Simulation summary

| Crystal | Symmetry | Theory | Result |
|---|---|---|---|
| Ni8P | I4/mmm, #139 | r2SCAN | average Bader volume per Ni atom 10.1 Å^3; average Bader volume per P atom 12.6 Å^3 |
| Bi4GeS7 | P-3m1 | r²SCAN+rVV10 | average Bader volume per Bi atom 22.2 Å^3; average Bader volume per Ge atom 17.1 Å^3; average Bader volume per S atom 27.8 Å^3 |
| Cu4ScTe4 | I-42m, #121 | r2SCAN | average Bader volume per Cu atom 17.0 Å^3; average Bader volume per Sc atom 11.5 Å^3; average Bader volume per Te atom 35.0 Å^3 |
| Na2CaZrO4 | P2/m, #10 | r2SCAN | average Bader volume per Na atom 8.3 Å^3; average Bader volume per Ca atom 11.2 Å^3; average Bader volume per Zr atom 10.4 Å^3; average Bader volume per O atom 16.2 Å^3 |
| NaLa(CO3)2 | Pmc21, #26 | r2SCAN | average Bader volume per Na atom 8.1 Å^3; average Bader volume per La atom 17.6 Å^3; average Bader volume per C atom 3.3 Å^3; average Bader volume per O atom 14.5 Å^3 |
| SrPd4Bi2 | P42/mnm, #136 | r2SCAN | average Bader volume per Sr atom 19.1 Å^3; average Bader volume per Pd atom 19.7 Å^3; average Bader volume per Bi atom 26.1 Å^3 |
| K2GeSi6O15 | Cc | r2SCAN | average Bader volume per K atom 20.9 Å^3; average Bader volume per Ge atom 5.8 Å^3; average Bader volume per Si atom 2.7 Å^3; average Bader volume per O atom 16.9 Å^3 |
| C16H13ClN2S | P-1, #2 | r²SCAN+rVV10 | average Bader volume per C atom 9.4 Å^3; average Bader volume per H atom 6.6 Å^3; average Bader volume per N atom 19.2 Å^3; average Bader volume per S atom 25.4 Å^3; average Bader volume per Cl atom 30.5 Å^3 |
| ordered Zr0.5Ti1.5InN | P3m1, #156 | r2SCAN | average Bader volume per Zr atom 14.9 Å^3; average Bader volume per Ti atom 10.4 Å^3; average Bader volume per In atom 25.3 Å^3; average Bader volume per N atom 12.1 Å^3 |
| Ba2EuAlO5 | P21, #4 | r2SCAN | average Bader volume per Ba atom 24.1 Å^3; average Bader volume per Eu atom 14.8 Å^3; average Bader volume per Al atom 3.6 Å^3; average Bader volume per O atom 16.1 Å^3 |
| Na2CaHfSe4 | P2/m, #10 | r2SCAN | average Bader volume per Na atom 9.7 Å^3; average Bader volume per Ca atom 13.3 Å^3; average Bader volume per Hf atom 13.7 Å^3; average Bader volume per Se atom 37.3 Å^3 |
| AgPdO3 | Cmmm, #65 | r2SCAN | average Bader volume per Ag atom 15.2 Å^3; average Bader volume per Pd atom 11.4 Å^3; average Bader volume per O atom 10.7 Å^3 |
| Cu2PuBr6 | P21/c, #14 | r²SCAN+U+rVV10 | average Bader volume per Cu atom 15.3 Å^3; average Bader volume per Pu atom 19.2 Å^3; average Bader volume per Br atom 33.8 Å^3 |
| LaPtSn3 | Cmmm, #65 | r2SCAN | average Bader volume per La atom 24.3 Å^3; average Bader volume per Pt atom 26.1 Å^3; average Bader volume per Sn atom 26.6 Å^3 |
| C15H15NO4 | P-1 | r²SCAN+rVV10 | average Bader volume per C atom 9.5 Å^3; average Bader volume per H atom 6.2 Å^3; average Bader volume per O atom 15.2 Å^3; average Bader volume per N atom 14.5 Å^3 |
| C11H6ClMnO4S | P-1, #2 | r²SCAN+rVV10 | average Bader volume per Mn atom 8.3 Å^3; average Bader volume per H atom 6.4 Å^3; average Bader volume per C atom 10.1 Å^3; average Bader volume per O atom 19.0 Å^3; average Bader volume per S atom 23.0 Å^3; average Bader volume per Cl atom 30.1 Å^3 |
| C18H18O2 | P-1, #2 | r²SCAN+rVV10 | average Bader volume per C atom 9.8 Å^3; average Bader volume per H atom 6.3 Å^3; average Bader volume per O atom 18.2 Å^3 |
| Rh5Zn | P4/mmm, #123 | r2SCAN | average Bader volume per Rh atom 14.2 Å^3; average Bader volume per Zn atom 10.9 Å^3 |
| C5H5NIBr | P-1, #2 | r²SCAN+rVV10 | average Bader volume per C atom 10.6 Å^3; average Bader volume per H atom 5.4 Å^3; average Bader volume per N atom 13.6 Å^3; average Bader volume per I atom 53.2 Å^3; average Bader volume per Br atom 36.5 Å^3 |
| ordered V2Ga0.5Al0.5N | P-6m2, #187 | r2SCAN | average Bader volume per V atom 10.2 Å^3; average Bader volume per Ga atom 17.3 Å^3; average Bader volume per Al atom 15.7 Å^3; average Bader volume per N atom 9.6 Å^3 |
| Pt3Zn2 | P4/mmm, #123 | r2SCAN | average Bader volume per Pt atom 17.3 Å^3; average Bader volume per Zn atom 10.0 Å^3 |
| Ti3NbZn4 | Pmmm, #47 | r2SCAN | average Bader volume per Ti atom 12.0 Å^3; average Bader volume per Nb atom 17.0 Å^3; average Bader volume per Zn atom 17.6 Å^3 |
| Cs2LiGdAt6 | Fm-3m, #225 | r²SCAN+rVV10 | average Bader volume per Cs atom 44.1 Å^3; average Bader volume per Li atom 4.2 Å^3; average Bader volume per Gd atom 18.7 Å^3; average Bader volume per At atom 57.6 Å^3 |
| IrS4 | P21/c, #14 | r²SCAN+rVV10 | average Bader volume per Ir atom 15.3 Å^3; average Bader volume per S atom 19.5 Å^3 |